Calculated properties

## gaseous PtO3, name: platinum trioxide
G0W0@ωB97X-D3(BJ)//ωB97X-D3(BJ) results
remark: not checked against measurements
binding energy of occupied level 7 (counted from the highest, with levels of like energy grouped): 13.7 eV
binding energy of occupied level 8 (counted from the highest, with levels of like energy grouped): 14.5 eV
binding energy of occupied level 9 (counted from the highest, with levels of like energy grouped): 15.7 eV
binding energy of occupied level 10 (counted from the highest, with levels of like energy grouped): 16.2 eV
binding energy of occupied level 11 (counted from the highest, with levels of like energy grouped): 16.7 eV
binding energy of occupied level 12 (counted from the highest, with levels of like energy grouped): 17.4 eV

## gaseous WCp2H, name: bis(cyclopentadienyl)hydridotungsten
G0W0@ωB97X-D3(BJ)//ωB97X-D3(BJ) results
remark: not checked against measurements
binding energy of occupied level 7 (counted from the highest, with levels of like energy grouped): 9.7 eV
binding energy of occupied level 8 (counted from the highest, with levels of like energy grouped): 9.9 eV
binding energy of occupied level 9 (counted from the highest, with levels of like energy grouped): 12.4 eV
binding energy of occupied level 10 (counted from the highest, with levels of like energy grouped): 13.1 eV
binding energy of occupied level 11 (counted from the highest, with levels of like energy grouped): 13.9 eV
binding energy of occupied level 12 (counted from the highest, with levels of like energy grouped): 14.0 eV

## gaseous FeI2(CO)2, name: dicarbonyldiiodoiron
G0W0@ωB97X-D3(BJ)//ωB97X-D3(BJ) results
remark: not checked against measurements; a ground state's spin is unsure
binding energy of occupied level 7 (counted from the highest, with levels of like energy grouped): 10.3 eV
binding energy of occupied level 8 (counted from the highest, with levels of like energy grouped): 10.4 eV
binding energy of occupied level 9 (counted from the highest, with levels of like energy grouped): 10.5 eV
binding energy of occupied level 10 (counted from the highest, with levels of like energy grouped): 11.1 eV
binding energy of occupied level 11 (counted from the highest, with levels of like energy grouped): 12.0 eV
binding energy of occupied level 12 (counted from the highest, with levels of like energy grouped): 12.0 eV

## gaseous BH2(OEt), name: ethoxyborane
G0W0@ωB97X-D3(BJ)//ωB97X-D3(BJ) results
binding energy of occupied level 7 (counted from the highest, with levels of like energy grouped): 15.5 eV
binding energy of occupied level 8 (counted from the highest, with levels of like energy grouped): 16.8 eV
binding energy of occupied level 9 (counted from the highest, with levels of like energy grouped): 18.4 eV

## gaseous AlFCl, name: chlorofluoroaluminium
G0W0@ωB97X-D3(BJ)//ωB97X-D3(BJ) results
remark: not checked against measurements
binding energy of occupied level 7 (counted from the highest, with levels of like energy grouped): 25.3 eV
binding energy of occupied level 8 (counted from the highest, with levels of like energy grouped): 36.1 eV

## gaseous Se(vinyl)Cl, name: chloro(vinyl)selenium
G0W0@ωB97X-D3(BJ)//ωB97X-D3(BJ) results
binding energy of occupied level 7 (counted from the highest, with levels of like energy grouped): 15.3 eV
binding energy of occupied level 8 (counted from the highest, with levels of like energy grouped): 16.3 eV
binding energy of occupied level 9 (counted from the highest, with levels of like energy grouped): 19.0 eV

## gaseous In(OiPr)2, name: diisopropoxoindium
G0W0@ωB97X-D3(BJ)//ωB97X-D3(BJ) results
remark: not checked against measurements
binding energy of occupied level 7 (counted from the highest, with levels of like energy grouped): 11.1 eV
binding energy of occupied level 8 (counted from the highest, with levels of like energy grouped): 12.7 eV
binding energy of occupied level 9 (counted from the highest, with levels of like energy grouped): 12.7 eV
binding energy of occupied level 10 (counted from the highest, with levels of like energy grouped): 13.0 eV
binding energy of occupied level 11 (counted from the highest, with levels of like energy grouped): 13.9 eV
binding energy of occupied level 12 (counted from the highest, with levels of like energy grouped): 13.9 eV

## gaseous Hf(NHtBu)(OMe)3, name: (tert-butylamido)trimethoxohafnium
G0W0@ωB97X-D3(BJ)//ωB97X-D3(BJ) results
remark: not checked against measurements
binding energy of occupied level 7 (counted from the highest, with levels of like energy grouped): 12.0 eV
binding energy of occupied level 8 (counted from the highest, with levels of like energy grouped): 13.0 eV
binding energy of occupied level 9 (counted from the highest, with levels of like energy grouped): 13.0 eV
binding energy of occupied level 10 (counted from the highest, with levels of like energy grouped): 13.7 eV
binding energy of occupied level 11 (counted from the highest, with levels of like energy grouped): 14.0 eV
binding energy of occupied level 12 (counted from the highest, with levels of like energy grouped): 15.1 eV

## gaseous Cu(OH), name: hydroxocopper
G0W0@ωB97X-D3(BJ)//ωB97X-D3(BJ) results
remark: not checked against measurements
binding energy of occupied level 7 (counted from the highest, with levels of like energy grouped): 14.7 eV
binding energy of occupied level 8 (counted from the highest, with levels of like energy grouped): 28.4 eV

## gaseous BCpMe2, name: (cyclopentadienyl)dimethylborane
G0W0@ωB97X-D3(BJ)//ωB97X-D3(BJ) results
binding energy of occupied level 7 (counted from the highest, with levels of like energy grouped): 13.5 eV
binding energy of occupied level 8 (counted from the highest, with levels of like energy grouped): 13.9 eV
binding energy of occupied level 9 (counted from the highest, with levels of like energy grouped): 14.3 eV
binding energy of occupied level 10 (counted from the highest, with levels of like energy grouped): 14.6 eV
binding energy of occupied level 11 (counted from the highest, with levels of like energy grouped): 15.4 eV
binding energy of occupied level 12 (counted from the highest, with levels of like energy grouped): 17.2 eV

## gaseous AlH2(NEtMe2), name: (ethyldimethylamine)dihydridoaluminium
G0W0@ωB97X-D3(BJ)//ωB97X-D3(BJ) results
remark: not checked against measurements
binding energy of occupied level 7 (counted from the highest, with levels of like energy grouped): 13.2 eV
binding energy of occupied level 8 (counted from the highest, with levels of like energy grouped): 13.2 eV
binding energy of occupied level 9 (counted from the highest, with levels of like energy grouped): 13.3 eV
binding energy of occupied level 10 (counted from the highest, with levels of like energy grouped): 13.7 eV
binding energy of occupied level 11 (counted from the highest, with levels of like energy grouped): 14.1 eV
binding energy of occupied level 12 (counted from the highest, with levels of like energy grouped): 14.7 eV

## gaseous Sb(OH), name: hydroxoantimony
G0W0@ωB97X-D3(BJ)//ωB97X-D3(BJ) results
remark: not checked against measurements
binding energy of occupied level 7 (counted from the highest, with levels of like energy grouped): 14.4 eV
binding energy of occupied level 8 (counted from the highest, with levels of like energy grouped): 15.5 eV
binding energy of occupied level 9 (counted from the highest, with levels of like energy grouped): 17.6 eV
binding energy of occupied level 10 (counted from the highest, with levels of like energy grouped): 18.3 eV
binding energy of occupied level 11 (counted from the highest, with levels of like energy grouped): 30.5 eV